First-principles data

1. TiN(001)/a-ZrO2/TiN(001) MIM structure with 5.2 added oxygen atoms per nm², interstitial O (1.9 Å into the amorphous ZrO2 from the electrode's outer plane; nearest its centre are O at 0.0 Å, Ti at 2.0 Å and Ti at 2.0 Å) in a stack: PBEsol on r2SCAN geometries (remark: atoms' shifts narrowly missed their lab check; one small model of the interface; includes a wider rearrangement of the stack) defect-induced O 1s core-level binding energy shift (initial-state approximation, single atom at 3.2 Å from the defect centre, higher-valued of 2 groups there) 0.03 eV, initial-state contribution to the defect-induced O 1s binding-energy shift of an atom 3.4 Å from the defect's center 0.02 eV, initial-state contribution to the defect-induced O 1s binding-energy shift of an atom 3.5 Å from the defect's center 0.07 eV
2. SiO2 on Si0.75Ge0.25(110) strained to Si, Si dangling bond (backed by three O) (charge 0; spin moment 1 μB; 4.3 Å into the amorphous SiO2 from the interface; nearest its centre are Si at 0.0 Å, O at 1.6 Å and O at 1.6 Å) in a stack: PBEsol on HSE06 geometries (remark: atoms' shifts narrowly missed their lab check; one small model of the interface) initial-state contribution to the defect-induced O 1s binding-energy shift of an atom 4.2 Å from the defect's center -0.01 eV
3. amorphous SiO2 on amorphous InGaZnO4, O vacancy (charge +2; 3.0 Å into the amorphous SiO2 from the interface; nearest its centre are O at 2.5 Å, O at 2.6 Å and Si at 2.7 Å) in a stack: PBEsol on HSE06 geometries (remark: atoms' shifts narrowly missed their lab check; one small model of the interface; includes a wider rearrangement of the stack; atoms move off their sites) initial-state contribution to the defect-induced O 1s binding-energy shift of an atom 2.5 Å from the defect's center 0.49 eV, initial-state contribution to the defect-induced O 1s binding-energy shift of an atom 2.6 Å from the defect's center 0.65 eV, initial-state contribution to the defect-induced Si 2p binding-energy shift of an atom 2.7 Å from the defect's center 0.27 eV, initial-state contribution to the defect-induced O 1s binding-energy shift of an atom 2.8 Å from the defect's center 0.67 eV, initial-state contribution to the defect-induced O 1s binding-energy shift ΔEB of an individual atom 2.9 Å from the defect center (algebraically lower of 2 distinct shifts at that distance) 1.09 eV, defect-induced O 1s core-level binding energy shift (initial-state approximation, single atom at 2.9 Å from the defect centre, higher-valued of 2 groups there) 1.34 eV
4. m-HfO2(010) with TiN(001) top and bottom electrodes and 3.7 additional O atoms per nm², interstitial H (2.2 Å into the monoclinic HfO2(010) from the electrode's outer plane; nearest its centre are H at 0.0 Å, O at 1.0 Å and O at 2.0 Å) in a stack: PBEsol on r2SCAN geometries (remark: atoms' shifts narrowly missed their lab check; one small model of the interface) initial-state contribution to the defect-induced O 1s binding-energy shift of an atom 3.3 Å from the defect's center -0.28 eV, initial-state contribution to the defect-induced Hf 4f binding-energy shift of an atom 3.4 Å from the defect's center 0.04 eV, initial-state contribution to the defect-induced O 1s binding-energy shift ΔEB, averaged over 2 atoms at a distance of 3.6 Å from the defect center -0.01 eV
5. non-crystalline HfO2 layer over a non-crystalline Al2O3 underlayer, O vacancy (charge 0; 0.5 Å into the amorphous Al2O3 from the interface; nearest its centre are Al at 1.6 Å, Hf at 1.8 Å and O at 2.2 Å) in a stack: PBEsol on HSE06 geometries (remark: atoms' shifts narrowly missed their lab check; one small model of the interface) initial-state contribution to the defect-induced O 1s binding-energy shift of an atom 3.4 Å from the defect's center -0.07 eV, initial-state contribution to the defect-induced O 1s binding-energy shift ΔEB, averaged over 2 atoms at a distance of 3.5 Å from the defect center -0.04 eV, initial-state contribution to the defect-induced Hf 4f binding-energy shift of an atom 3.6 Å from the defect's center -0.08 eV, initial-state contribution to the defect-induced O 1s binding-energy shift of an atom 3.6 Å from the defect's center -0.25 eV
6. monoclinic HfO2(001) slab supported on non-crystalline SiO2, interstitial H (charge +1; 4.8 Å into the monoclinic HfO2 from the interface; nearest its centre are H at 0.0 Å, O at 1.0 Å and O at 2.2 Å) in a stack: PBEsol on HSE06 geometries (remark: atoms' shifts narrowly missed their lab check; one small model of the interface) initial-state contribution to the defect-induced O 1s binding-energy shift of an atom 2.6 Å from the defect's center 0.19 eV, initial-state contribution to the defect-induced Hf 4f binding-energy shift of an atom 2.7 Å from the defect's center 0.36 eV, initial-state contribution to the defect-induced O 1s binding-energy shift of an atom 2.7 Å from the defect's center 0.25 eV, initial-state contribution to the defect-induced O 1s binding-energy shift ΔEB, averaged over 2 atoms at a distance of 3.0 Å from the defect center 0.23 eV, initial-state contribution to the defect-induced O 1s binding-energy shift of an atom 3.1 Å from the defect's center 0.21 eV, initial-state contribution to the defect-induced O 1s binding-energy shift ΔEB, averaged over 2 atoms at a distance of 3.3 Å from the defect center 0.21 eV
7. HfO2 on Si(001) with an interfacial SiO2 layer, O vacancy (charge 0; 2.2 Å into the amorphous SiO2 from the Si/SiO2 interface at the channel's upper face; nearest its centre are Si at 1.2 Å, Si at 1.4 Å and O at 2.2 Å) in a stack: PBEsol on HSE06 geometries (remark: atoms' shifts narrowly missed their lab check; one small model of the interface) initial-state contribution to the defect-induced O 1s binding-energy shift of an atom 3.9 Å from the defect's center 0.00 eV
8. non-crystalline Al2O3 layer over a non-crystalline InGaZnO4 underlayer, Ga vacancy with added 2 H (charge +1; 2.0 Å into the amorphous InGaZnO4 from the interface; nearest its centre are H at 1.4 Å, O at 1.5 Å and O at 1.6 Å) in a stack: PBEsol on HSE06 geometries (remark: atoms' shifts narrowly missed their lab check; one small model of the interface; includes a wider rearrangement of the stack; a lower structure may be missing) initial-state contribution to the defect-induced O 1s binding-energy shift of an atom 3.1 Å from the defect's center 0.28 eV, initial-state contribution to the defect-induced Zn 2p binding-energy shift of an atom 3.1 Å from the defect's center -0.02 eV, initial-state contribution to the defect-induced O 1s binding-energy shift of an atom 3.2 Å from the defect's center 1.65 eV, initial-state contribution to the defect-induced Al 2p binding-energy shift of an atom 3.3 Å from the defect's center 0.38 eV, initial-state contribution to the defect-induced Ga 2p binding-energy shift of an atom 3.3 Å from the defect's center -0.12 eV, initial-state contribution to the defect-induced Ga 2p binding-energy shift of an atom 3.4 Å from the defect's center 0.27 eV
9. pair of (001) TiN electrodes separated by amorphous HfO2 and amorphous SiO2 (stack enriched in O by 1.7 atoms/nm²), Al on Ti's site (in the electrode's outer plane against the amorphous HfO2; nearest its centre are Al at 0.0 Å, O at 1.9 Å and N at 2.0 Å) in a stack: PBEsol on r2SCAN geometries (remark: atoms' shifts narrowly missed their lab check; one small model of the interface) initial-state contribution to the defect-induced O 1s binding-energy shift of an atom 1.9 Å from the defect's center -0.14 eV, initial-state contribution to the defect-induced N 1s binding-energy shift of an atom 2.0 Å from the defect's center -0.32 eV, mean defect-induced chemical shift of the nitrogen 1s binding energy (initial state, 3 atoms, lower-valued of 2 environments at 2.1 Å from the defect centre) -0.28 eV, defect-induced N 1s core-level binding energy shift (initial-state approximation, single atom at 2.1 Å from the defect centre, higher-valued of 2 groups there) -0.24 eV, initial-state contribution to the defect-induced Ti 2p binding-energy shift of an atom 2.9 Å from the defect's center 0.00 eV, mean defect-induced chemical shift of the titanium 2p binding energy (initial state, 4 atoms, lower-valued of 2 environments at 3.0 Å from the defect centre) 0.01 eV
10. non-crystalline HfO2 layer over a non-crystalline In3GaZn2O8 underlayer, O vacancy with added F (charge +1; 0.6 Å into the amorphous In3GaZn2O8 from the interface; nearest its centre are F at 0.0 Å, Zn at 2.0 Å and Hf at 2.2 Å) in a stack: PBEsol on HSE06 geometries (remark: atoms' shifts narrowly missed their lab check; one small model of the interface; includes a wider rearrangement of the stack) initial-state contribution to the defect-induced O 1s binding-energy shift of an atom 3.7 Å from the defect's center 0.05 eV, initial-state contribution to the defect-induced Zn 2p binding-energy shift of an atom 3.7 Å from the defect's center 0.05 eV, initial-state contribution to the defect-induced Hf 4f binding-energy shift of an atom 3.8 Å from the defect's center 0.15 eV, initial-state contribution to the defect-induced Zn 2p binding-energy shift of an atom 3.9 Å from the defect's center -0.10 eV
11. non-crystalline ZrO2 layer over a non-crystalline Al2O3 underlayer, interstitial H (charge -1; 0.3 Å into the amorphous ZrO2 from the interface; nearest its centre are H at 0.0 Å, Al at 1.7 Å and Zr at 1.9 Å) in a stack: PBEsol on HSE06 geometries (remark: atoms' shifts narrowly missed their lab check; one small model of the interface) initial-state contribution to the defect-induced O 1s binding-energy shift of an atom 2.6 Å from the defect's center -0.12 eV, initial-state contribution to the defect-induced O 1s binding-energy shift of an atom 2.7 Å from the defect's center -0.18 eV, initial-state contribution to the defect-induced Al 2p binding-energy shift of an atom 2.9 Å from the defect's center -0.19 eV, initial-state contribution to the defect-induced Zr 3d binding-energy shift of an atom 2.9 Å from the defect's center -0.19 eV, initial-state contribution to the defect-induced O 1s binding-energy shift of an atom 3.1 Å from the defect's center -0.06 eV, initial-state contribution to the defect-induced Al 2p binding-energy shift of an atom 3.3 Å from the defect's center -0.24 eV
12. amorphous HfO2 on amorphous InGa3Zn2O8, O vacancy with added N (charge +1; 6.7 Å into the amorphous InGa3Zn2O8 from the interface; nearest its centre are N at 0.0 Å, O at 1.5 Å and Ga at 2.0 Å) in a stack: PBEsol on HSE06 geometries (remark: atoms' shifts narrowly missed their lab check; one small model of the interface; includes a wider rearrangement of the stack) change in O 1s binding energy on introducing the defect (initial-state model, single-atom value, 3rd highest among 3 kinds of site 3.4 Å from the defect centre) 0.03 eV, defect-induced ΔEB(O 1s) (initial state, one atom 3.4 Å from the defect center, 2nd highest of 3 distinct values there) 0.14 eV, defect-induced O 1s BE shift without final-state effects (one atom 3.4 Å from the defect center, maximum signed value of the 3 site types there) 0.28 eV
13. 4H-SiC/SiO2 heterostructure formed on the polar faces, interstitial H (charge +1; 3.8 Å into the amorphous SiO2 from the interface at the Si face (0001) of 4H-SiC; nearest its centre are H at 0.0 Å, O at 1.0 Å and H at 2.0 Å) in a stack: PBEsol on HSE06 geometries (remark: atoms' shifts narrowly missed their lab check; one small model of the interface; a bond of the stack has broken) initial-state contribution to the defect-induced O 1s binding-energy shift of an atom 1.0 Å from the defect's center 2.00 eV, initial-state contribution to the defect-induced O 1s binding-energy shift of an atom 2.1 Å from the defect's center 0.95 eV, initial-state contribution to the defect-induced Si 2p binding-energy shift of an atom 2.2 Å from the defect's center 1.09 eV, initial-state contribution to the defect-induced O 1s binding-energy shift of an atom 2.6 Å from the defect's center 0.93 eV, initial-state contribution to the defect-induced O 1s binding-energy shift ΔEB of an individual atom 2.8 Å from the defect center (algebraically lower of 2 distinct shifts at that distance) 0.70 eV, defect-induced O 1s core-level binding energy shift (initial-state approximation, single atom at 2.8 Å from the defect centre, higher-valued of 2 groups there) 2.19 eV
14. o-Hf0.5Zr0.5O2(100) on a-SiO2, interstitial H (charge +1; 2.2 Å into the orthorhombic Hf0.5Zr0.5O2 from the interface; nearest its centre are H at 0.0 Å, O at 1.0 Å and O at 1.8 Å) in a stack: PBEsol on HSE06 geometries (remark: atoms' shifts narrowly missed their lab check; one small model of the interface; the alloy is an ordered stand-in) defect-induced ΔEB(O 1s) (initial state, one atom 2.6 Å from the defect center, 2nd highest of 3 distinct values there) 0.18 eV, defect-induced O 1s BE shift without final-state effects (one atom 2.6 Å from the defect center, maximum signed value of the 3 site types there) 0.24 eV, initial-state contribution to the defect-induced Zr 3d binding-energy shift ΔEB, averaged over 2 atoms at a distance of 2.7 Å from the defect center 0.20 eV, initial-state contribution to the defect-induced Si 2p binding-energy shift of an atom 3.1 Å from the defect's center 0.33 eV, initial-state contribution to the defect-induced O 1s binding-energy shift of an atom 3.2 Å from the defect's center 0.17 eV, change in O 1s binding energy on introducing the defect (initial-state model, single-atom value, 3rd highest among 3 kinds of site 3.4 Å from the defect centre) 0.11 eV
15. SiO2 on the polar faces of GaN, O vacancy (charge 0; 4.4 Å into the amorphous SiO2 from the interface at the Ga face (0001) of GaN; nearest its centre are Si at 1.4 Å, Si at 1.4 Å and O at 2.3 Å) in a stack: PBEsol on HSE06 geometries (remark: atoms' shifts narrowly missed their lab check; one small model of the interface) initial-state contribution to the defect-induced O 1s binding-energy shift of an atom 3.8 Å from the defect's center 0.00 eV, initial-state contribution to the defect-induced Si 2p binding-energy shift of an atom 3.9 Å from the defect's center -0.01 eV
16. nitrided SiO2/Si(001), Si dangling bond (backed by three O) with added F (charge 0; 5.6 Å into the amorphous SiO2 from the interface; nearest its centre are F at 0.8 Å, Si at 0.8 Å and O at 2.0 Å) in a stack: PBEsol on HSE06 geometries (remark: atoms' shifts narrowly missed their lab check; one small model of the interface) change in O 1s binding energy on introducing the defect (initial-state model, single-atom value, 3rd highest among 3 kinds of site 3.3 Å from the defect centre) -0.21 eV, defect-induced ΔEB(O 1s) (initial state, one atom 3.3 Å from the defect center, 2nd highest of 3 distinct values there) -0.10 eV, defect-induced O 1s BE shift without final-state effects (one atom 3.3 Å from the defect center, maximum signed value of the 3 site types there) 0.04 eV, initial-state contribution to the defect-induced O 1s binding-energy shift ΔEB, averaged over 2 atoms at a distance of 3.4 Å from the defect center 0.05 eV, initial-state contribution to the defect-induced O 1s binding-energy shift of an atom 3.5 Å from the defect's center 0.01 eV, initial-state contribution to the defect-induced O 1s binding-energy shift of an atom 3.6 Å from the defect's center -0.05 eV
17. amorphous Al2O3 on amorphous SiO2, O vacancy with added H (charge +3; 1.9 Å into the amorphous Al2O3 from the interface; nearest its centre are H at 0.0 Å, O at 1.0 Å and O at 1.9 Å) in a stack: PBEsol on HSE06 geometries (remark: atoms' shifts narrowly missed their lab check; one small model of the interface; includes a wider rearrangement of the stack; atoms move off their sites; the passivant doesn't stay bonded at the defect) initial-state contribution to the defect-induced O 1s binding-energy shift of an atom 2.8 Å from the defect's center 1.27 eV, initial-state contribution to the defect-induced O 1s binding-energy shift ΔEB of an individual atom 2.9 Å from the defect center (algebraically lower of 2 distinct shifts at that distance) 0.47 eV, defect-induced O 1s core-level binding energy shift (initial-state approximation, single atom at 2.9 Å from the defect centre, higher-valued of 2 groups there) 0.94 eV, initial-state contribution to the defect-induced Al 2p binding-energy shift of an atom 2.9 Å from the defect's center 1.59 eV, initial-state contribution to the defect-induced O 1s binding-energy shift of an atom 3.2 Å from the defect's center 0.77 eV, initial-state contribution to the defect-induced O 1s binding-energy shift ΔEB of an individual atom 3.4 Å from the defect center (algebraically lower of 2 distinct shifts at that distance) 0.11 eV
18. W(110)/m-HfO2(010)/W(110) MIM structure with 5.6 added oxygen atoms per nm², Cl on O's site (2.1 Å into the monoclinic HfO2(010) from the electrode's outer plane; nearest its centre are Cl at 0.0 Å, W at 2.6 Å and W at 2.6 Å) in a stack: PBEsol on r2SCAN geometries (remark: atoms' shifts narrowly missed their lab check; one small model of the interface; includes a wider rearrangement of the stack; atoms move off their sites) initial-state contribution to the defect-induced O 1s binding-energy shift of an atom 3.0 Å from the defect's center 0.30 eV, change in O 1s binding energy on introducing the defect (initial-state model, single-atom value, 3rd highest among 3 kinds of site 3.1 Å from the defect centre) -0.60 eV, defect-induced ΔEB(O 1s) (initial state, one atom 3.1 Å from the defect center, 2nd highest of 3 distinct values there) 0.12 eV, defect-induced O 1s BE shift without final-state effects (one atom 3.1 Å from the defect center, maximum signed value of the 3 site types there) 0.39 eV, initial-state contribution to the defect-induced W 4f binding-energy shift of an atom 3.1 Å from the defect's center -0.26 eV, initial-state contribution to the defect-induced O 1s binding-energy shift ΔEB of an individual atom 3.2 Å from the defect center (algebraically lower of 2 distinct shifts at that distance) -0.16 eV
19. Al2O3 on In0.5Ga0.5As(110), Ga dangling bond (backed by three As) (charge +1; 1.3 Å into the In0.5Ga0.5As from the interface; nearest its centre are Ga at 0.0 Å, As at 2.4 Å and As at 2.5 Å) in a stack: PBEsol on HSE06 geometries (remark: atoms' shifts narrowly missed their lab check; one small model of the interface; the alloy is an ordered stand-in) initial-state contribution to the defect-induced O 1s binding-energy shift of an atom 4.6 Å from the defect's center 0.19 eV
20. Si(001)–Si4O5N2 interface, interstitial H (charge +1; 1.0 Å into the Si from the interface; nearest its centre are H at 0.0 Å, Si at 1.6 Å and Si at 1.7 Å) in a stack: PBEsol on HSE06 geometries (remark: atoms' shifts narrowly missed their lab check; one small model of the interface) initial-state contribution to the defect-induced O 1s binding-energy shift of an atom 3.9 Å from the defect's center 0.38 eV, initial-state contribution to the defect-induced Si 2p binding-energy shift ΔEB of an individual atom 4.2 Å from the defect center (algebraically lower of 2 distinct shifts at that distance) 0.31 eV, defect-induced Si 2p core-level binding energy shift (initial-state approximation, single atom at 4.2 Å from the defect centre, higher-valued of 2 groups there) 0.40 eV
21. non-crystalline Al2O3 layer over a non-crystalline InGa3Zn2O8 underlayer, Hf on Ga's site with added H (charge +2; 2.5 Å into the amorphous InGa3Zn2O8 from the interface; nearest its centre are O at 1.9 Å, H at 1.9 Å and Hf at 1.9 Å) in a stack: PBEsol on HSE06 geometries (remark: atoms' shifts narrowly missed their lab check; one small model of the interface; includes a wider rearrangement of the stack) initial-state contribution to the defect-induced O 1s binding-energy shift of an atom 1.9 Å from the defect's center 0.23 eV, initial-state contribution to the defect-induced O 1s binding-energy shift of an atom 2.0 Å from the defect's center 0.27 eV, initial-state contribution to the defect-induced O 1s binding-energy shift of an atom 2.1 Å from the defect's center 0.05 eV, initial-state contribution to the defect-induced Ga 2p binding-energy shift of an atom 2.5 Å from the defect's center 0.25 eV, initial-state contribution to the defect-induced O 1s binding-energy shift ΔEB of an individual atom 2.6 Å from the defect center (algebraically lower of 2 distinct shifts at that distance) 0.49 eV, defect-induced O 1s core-level binding energy shift (initial-state approximation, single atom at 2.6 Å from the defect centre, higher-valued of 2 groups there) 1.45 eV